Simulation summary

| crystal | system | functional | remark | result |
|---|---|---|---|---|
| SiBrI3 adsorbed on Si-terminated TaSi2(10-12) | - | rev-vdW-DF2 | this method missed its lab check; some starts fell apart, so it may be short-lived | adsorption energy, with more negative values meaning stronger binding -0.77 eV; formation energy ΔE_f with respect to gaseous HBr, SiH4, HI and H2 -3.50 eV |
| Mo(CO)6 adsorbed on fluorinated monoclinic HfO2(001) with 7.6 bridging F per nm² | adsorbed as the whole molecule, 0.95 per square nanometre | ωB97M-V//r2SCAN+rVV10 | not checked against measurements; one of several forms of this termination; the surface is metastable, as it has a lower form | E_ad (negative values indicate attraction to the surface) -1.03 eV |
| Mo(CO)6 adsorbed on the α-quartz SiO2 (0001) surface (9.7 geminal silanols nm⁻²) | adsorbed as the whole molecule, 0.70 per square nanometre | RPA@PBEsol//r2SCAN+rVV10 | not checked against measurements | E_ad (negative values indicate attraction to the surface) -0.42 eV |
| BCl3 adsorbed on amorphous Si3N4 (NH2: 4.3 nm⁻², NH: 4.3 nm⁻²) | adsorbed as the whole molecule, 0.86 per square nanometre | r2SCAN+rVV10 | not checked against measurements; one small patch, and a learned potential made the glass; the surface is metastable, as it has a lower form | E_ad (negative values indicate attraction to the surface) -1.78 eV |
| CHF3 adsorbed on a free monolayer of MoS2 | coverage 0.72 per nm², intact | ωB97M-V//r2SCAN+rVV10 | not checked against measurements | E_ad (negative values indicate attraction to the surface) -0.20 eV |
| Co(tmeda)Cl2 adsorbed on Si-terminated CoSi2(111) | tmeda: tetramethylethylenediamine | r2SCAN+rVV10//rev-vdW-DF2 | the same calculation in rev-vdW-DF2 missed its lab check; some starts fell apart, so it may be short-lived | adsorption energy, with more negative values meaning stronger binding -1.88 eV; energy of formation from Co(s), CH4(g), NH3(g), HCl(g) and H2(g) 3.12 eV |
| NO adsorbate on Al3Ta(110), Al-terminated | - | optB88-vdW//rev-vdW-DF2 | the same calculation in rev-vdW-DF2 missed its lab check | adsorption energy, with more negative values meaning stronger binding -2.66 eV; formation energy relative to NH3(g), H2O(g) and H2(g) 1.44 eV |
| NH2 adsorbed on fluorinated β-Ga2O3(010) with 2.9 terminal and 8.7 bridging F per nm² | adsorbed as the whole molecule, 0.73 per square nanometre | ωB97M-V//r2SCAN+rVV10 | not checked against measurements; the surface is metastable, as it has a lower form | E_ad (negative values indicate attraction to the surface) -1.72 eV |
| InCl3/H(1 ML, fcc)/Ru(0001) | adsorbed as the whole molecule, 0.99 per square nanometre | rev-vdW-DF2 | not checked against measurements; counts from the monomer, though the vapour can be largely dimers | E_ad (negative values indicate attraction to the surface) -0.83 eV |
| cyclo[CH2CH2CH2CHCH] adsorbed on Sc/Si-terminated ScSi(010) (axes c < a < b) | - | RPBE//rev-vdW-DF2 | the same calculation in rev-vdW-DF2 missed its lab check; the program warned about an electronic state | adsorption energy, with more negative values meaning stronger binding 0.06 eV; formation energy referenced to gas-phase CH4 and H2 5.43 eV |
| SiF2 adsorbed on Si-terminated NbSi2(10-12) | - | r2SCAN+rVV10//rev-vdW-DF2 | the same calculation in rev-vdW-DF2 missed its lab check | adsorption energy, with more negative values meaning stronger binding -2.14 eV; formation energy relative to HF(g), SiH4(g) and H2(g) -3.00 eV |
| acetylacetone (enol) adsorbed on GaN(0001), with NH2 on three in four of the top Ga atoms and NH3 on the rest | adsorbed as the whole molecule, 0.95 per square nanometre | RPBE-D3//r2SCAN+rVV10 | not checked against measurements; the slab has an unscreened polarization field | E_ad (negative values indicate attraction to the surface) -0.57 eV |